First-principles data

Within HISS, TaCo3 (space group P63/mmc) (remark: doubtful: the cells may be in different spin or electronic states, so their differences needn't come from the stated change) is found to have an electronic DOS in a window of about ±0.4 eV centered on the Fermi energy of 0.430 states/eV per atom.
Bi substituting for Nb in Nb2AlC MAX phase (space group P63/mmc) (1 in 16) was studied in HSE, where its electronic DOS in a window of about ±0.4 eV centered on the Fermi energy equals 0.308 states/eV per atom.
NiCuS4 (space group C2/c) was studied in r²SCAN, where its electronic DOS in a window of about ±0.4 eV centered on the Fermi energy equals 0.491 states/eV per atom.
Within GGA-PBEsol, a neutral Pd antisite on the Ni site (11-fold site) in monoclinic Zr3PdNi3As4 (space group Pm, monoclinic) (33 atoms per supercell) is found to have an electronic DOS in a window of about ±0.4 eV centered on the Fermi energy of 0.383 states/eV per atom.
Within r²SCAN, a neutral In vacancy (site 1 of 2) in tetragonal CaIn6Sn (space group P4/mmm, tetragonal) (32 atoms per supercell) is found to have an electronic DOS in a window of about ±0.4 eV centered on the Fermi energy of 0.427 states/eV per atom.
hexagonal Co6HfSi4 (space group P-6m2, hexagonal) was studied in GGA-PBEsol, where its electronic DOS in a window of about ±0.4 eV centered on the Fermi energy equals 0.633 states/eV per atom.
A neutral In vacancy (next to 6 In, 4 Ti and 2 Zr) in tetragonal ZrTi2In5 (space group I4/mmm, tetragonal) (32 atoms per supercell) was studied in r²SCAN, where its electronic DOS in a window of about ±0.4 eV centered on the Fermi energy equals 0.605 states/eV per atom.
Within DFT-LDA, Ag substituting for In in rock-salt InAs (space group Fm-3m) (1 in 16) is found to have an electronic DOS in a window of about ±0.4 eV centered on the Fermi energy of 0.524 states/eV per atom.
Within r²SCAN, a substitutional As impurity at the Se site (next to 3 Cr and 1 In) in tetragonal InCr4CoSe8 (space group I-4m2, tetragonal) (1 out of 16) is found to have an electronic DOS in a window of about ±0.4 eV centered on the Fermi energy of 0.235 states/eV per atom, a DOS spin polarization near E_F of 90.13 %, a net magnetic moment of the simulation cell (spin only) of 18.93 μ_B and a maximum local spin moment of 3.120 μ_B.
Within GGA-PBEsol, In substituting for Al (6-fold site) in Cu2Al3 (space group P-3m1) (1 in 18) is found to have an electronic DOS in a window of about ±0.4 eV centered on the Fermi energy of 0.270 states/eV per atom.
tetragonal ZrNi2Si2 (space group I4/mmm, tetragonal) was studied in HSE, where its electronic DOS in a window of about ±0.4 eV centered on the Fermi energy equals 0.382 states/eV per atom.
A substitutional Na impurity at the Zr site (site 1 of 4) in trigonal Zr5Te6 (space group P-3m1, trigonal) (1 out of 15) was studied in r²SCAN, where its electronic DOS in a window of about ±0.4 eV centered on the Fermi energy equals 0.644 states/eV per atom.
Within HSE12, a neutral Zr vacancy in cubic ZrNi4Ag (space group F-43m, cubic) (24 atoms per supercell) is found to have an electronic DOS in a window of about ±0.4 eV centered on the Fermi energy of 0.329 states/eV per atom, a DOS spin polarization near E_F of -40.55 %, a net magnetic moment of the simulation cell (spin only) of 6.33 μ_B and a maximum local spin moment of 0.606 μ_B.
A substitutional O impurity at the F site in rhombohedral NiRhF6 (space group R-3, rhombohedral) (16.7% O-doped) was studied in GGA-PBEsol, where its electronic DOS in a window of about ±0.4 eV centered on the Fermi energy equals 0.337 states/eV per atom, its DOS spin polarization near E_F equals 23.29 %, its net magnetic moment of the simulation cell (spin only) equals 2 μ_B and its maximum local spin moment equals 1.112 μ_B.
A substitutional P impurity at the O site in cubic NaPt3O4 (space group Pm-3n, cubic) (1 out of 16) was studied in HISS, where its electronic DOS in a window of about ±0.4 eV centered on the Fermi energy equals 0.140 states/eV per atom.
ZrTi3Pd12 (space group P4/mmm) was studied in GGA-PBEsol, where its electronic DOS in a window of about ±0.4 eV centered on the Fermi energy equals 0.809 states/eV per atom.